Simulation summary

GFN1-xTB (tight binding) gives ordered Ga$_{0.5}$Al$_{0.5}$As (P3m1) a bulk modulus of 61 GPa.
LDA predicts that PtNi$_{3}$Ga$_{4}$ (R3) has a density of states within about 0.2 eV of the Fermi level of 0.326 states/eV per atom.
PBEsol predicts that chalcopyrite magnesium silicon nitride has a volume of 10.6 Å³ per atom.
r2SCAN gives Ta2MoCo9 (R-3m) (-1.6% uniaxial strain along [0001]) a density of states within about 0.4 eV of the Fermi level of 0.818 states/eV per atom.
LDA predicts that WTiSSe$_{3}$ (P3m1) (under biaxial strain of +3% in the (0001) plane) has a density of states within about 0.2 eV of the Fermi level of 0.236 states/eV per atom, an energy relative to the unstrained cell of 22.92 meV/atom and a mean in-plane stress, positive in tension of 6.013 GPa.
LDA predicts that AuAg$_{2}$AsS$_{4}$ (P-42m) (remark: doubtful) has a density of states within about 0.2 eV of the Fermi level of 0.286 states/eV per atom.
PBEsol predicts that Mo$_{6}$SnS$_{8}$ (R-3) (-0.8% axial strain in the [0001] direction) has a lattice constant a of 9.085 Å, a lattice constant c of 11.24 Å, a density of 5.894 g/cm³, a mean distance to the nearest neighbour of 2.412 Å, a shortest distance from Mo to its first shell of neighbours of 2.373 Å and a longest distance from Mo to its first shell of neighbours of 2.744 Å. Experimentally, unstrained Mo6SnS8 (rhombohedral, R-3) has a = 9.19, c = 11.34 Å (hexagonal axes).
r2SCAN+D3(BJ) predicts that ordered Al$_{1.5}$In$_{1.5}$N$_{2}$P (Amm2) (remark: doubtful: it includes the strain energy of another functional's geometry) has an energy of formation of -0.26 eV per atom.